According to VASP (PBEsol with hybrid band edges), aluminum-doped 4H-SiC with a doping concentration of 10^18.9 cm⁻³, annealed at 1200 °C after growth at 1700 °C, an anion share of 0.5 and a hydrogen pressure of 10^−1 bar (remark: hydrogen from H2 or its compound with the anion, whichever gives it the lower chemical potential) has a base-10 logarithm of the hole concentration per cm³ of 16.53, an acceptor binding energy of 0.354 eV, a compensating charge density (log10 of the value in cm⁻³) of 15.77, a log₁₀(solubility/cm⁻³) of 19.53 and a supersaturation (μ − μ_sat) of -0.433 eV.